First-principles data

crystal	space group	case	functional	remark	result
cleavage of free NbO2Br⁺ into NbOBr and O with the charge retained on the O fragment	-	-	ωB97M-V//ωB97X-D3(BJ)	not checked against measurements	E_diss at 0 K 9.69 eV
LiPd2Sn	Fm-3m	Fuchs–Sondheimer p = 0, no grain-boundary scattering, averaged over orientations	RPBE + a Boltzmann size-effect model	not checked against measurements; its bulk resistivity comes from a calculation that missed its lab check; the lattice has imaginary phonons at 295 K in one or more functionals	line resistivity at 295 K (5 nm CD, aspect ratio 1) 27.8 μΩ-cm; line resistivity at 295 K (10 nm CD, aspect ratio 1) 19.1 μΩ-cm; line resistivity at 295 K (20 nm CD, aspect ratio 1) 14.6 μΩ-cm; line resistivity at 295 K (50 nm CD, aspect ratio 1) 11.9 μΩ-cm
a-Si3N4 slab terminated by NH2 (4.3 nm⁻²) and NH (4.3 nm⁻²)	-	reaction [C2H3O2]* + Mo(MeCp)(CO)2(NO) → [C2H3O2]Mo(MeCp)(CO)(NO)* + CO (Mo(MeCp)(CO)2(NO) = dicarbonyl(methylcyclopentadienyl)(nitrosyl)molybdenum) at a full inhibitor layer of acetic acid (bound by AcOH + NH2* → C2H3O2* + NH3; 4.3 per nm²), A = 1.16 nm², P = 10 Pa	transition-state theory on rev-vdW-DF2//r²SCAN+rVV10	not checked against measurements; an unconfirmed saddle; its edge-sharing tetrahedra may be unusually reactive; one patch of a glass that a learned potential made; the slab has a lower form; with estimated vibrations	activation energy of the reaction from the adsorbed state, from the local Arrhenius slope at 250 °C 1.89 eV; common logarithm of the forward reaction rate coefficient (per second, from the adsorbed state) at 250 °C -5.9; decadic logarithm of the reverse reaction rate constant, k in s⁻¹, at 250 °C 7.4; log10 of the reactive sticking probability at 250 °C -17.6
amorphous indium gallium zinc oxide with an atomic ratio of In:Ga:Zn = 4:2:3	-	In atom (bonded to 5 O; 3.80 Å from the defect) at interstitial H (charge -1; as a hydroxyl; nearest metals Zn at 2.4 Å, Zn at 2.4 Å, Ga at 2.5 Å, Zn at 2.6 Å and Ga at 2.8 Å)	r²SCAN	such values missed their lab check, which had only other elements; a learned potential made the glass; it may ionize in a larger cell; metals trap two of the electrons, and in HSE06 such forms are almost never as stable as charge +1	C_Q (e²qQ/h) of ¹¹⁵In 86 MHz; quadrupolar asymmetry parameter η_Q 0.65
vacancy-compensated Pbcn-HfO2 containing 3.12 at.% Gd and 3.12 at.% Sc on a cation basis with 1.56% of its O sites empty	-	zero external stress, random alloy modelled by one Hf30GdScO63 SQS	r²SCAN+rVV10	not checked against measurements	shortest axis of the pseudocubic unit cell 4.951 Å; intermediate-length cell edge in the pseudocubic setting 5.187 Å; max(a_pc, b_pc, c_pc) 5.631 Å
adsorbed TaCl5 on a fluorinated wz-ZnO (10-10) surface carrying 11.9 F atoms per nm²	-	coverage 0.75 per nm², reacted: split into TaCl4 (on F, O and Zn) and Cl (on Zn), 1 Ta-Cl bond opened	r²SCAN+rVV10	not checked against measurements; the surface is metastable, as it has a lower form; other products may be lower	reaction energy for chemisorption from the gas, with reaction at the surface (negative = exothermic) -2.68 eV
amorphous indium gallium zinc oxide with an atomic ratio of In:Ga:Zn = 5:1:3	-	In atom (bonded to 5 O at 2.05 to 2.17 Å), quenched, defect-free, sample ID 3	HSE06 on r²SCAN geometries	such values missed their lab check, which had only other elements; a learned potential made the glass	C_Q (e²qQ/h) of ¹¹⁵In -186 MHz
amorphous indium gallium zinc oxide with an atomic ratio of In:Ga:Zn = 1:1:2	-	O vacancy (charge +1; the missing O was bonded to 2 Ga and 1 Zn; nearest metals Ga at 1.6 Å, Ga at 2.0 Å, Zn at 2.3 Å, Zn at 3.5 Å and Ga at 3.6 Å)	LAK on r²SCAN geometries	not checked against measurements; a learned potential made the glass; this form is never the stable one in HSE06	standard deviation σ of the entire In, Ga and H hyperfine pattern in ESR 73.9 mT; standard deviation of the full EPR spectrum due to In, Ga and H hyperfine splittings excluding the largest-contributing nucleus 7.6 mT; unpaired-spin participation ratio relative to the cell size (about 160 atoms) 0.047
zinc blende gallium(III) arsenide	F-43m	aluminum at the gallium position adjacent to a gallium vacancy defect (Al_Ga–Vac_Ga), in the most stable geometry along its diffusion pathway	r²SCAN	a rival form or path lies close; this method missed its lab check	trace of the relaxation volume tensor for q = -3, E_F at the VBM -13.0 Å3; relaxation volume for q = -3, E_F at the CBM -66.2 Å3
ceria (cerium(IV) oxide)	Fm-3m	molybdenum at the cerium position (Mo_Ce)	DD-RSH-CAM	less sure for a partly filled d or f shell; r2SCAN misplaces the host's 4f levels	transition level (2+/0) above E_v 3.47 eV; transition level (2+/0) below E_c 1.67 eV
gas-phase dissociative electron attachment e⁻ + AsH2(NHMe) → AsH(NHMe) + H⁻	-	-	ωB97M-V//ωB97X-D3(BJ)	not checked against measurements	thermochemical onset at 0 K 2.11 eV
gas-phase dissociative electron attachment e⁻ + SiMe(OMe) → Si(OMe) + CH3⁻	-	-	r²SCAN-D4//ωB97X-D3(BJ)	not checked against measurements	thermochemical onset at 0 K 3.05 eV